1. SiGe (space group P-4m2), neutral Ge vacancy (next to 2 Ge and 2 Si), 64-atom cell: DFT-HSE06 (remark: doubtful) total spin magnetic moment of the cell 2 μB
2. tetragonal CoScBN(100) slab (space group No. 129), 8.2-Å-thick slab: vdW-DF3-opt2 (remark: doubtful: it includes the strain energy of another functional's geometry) E_surf 2.68 J/m^2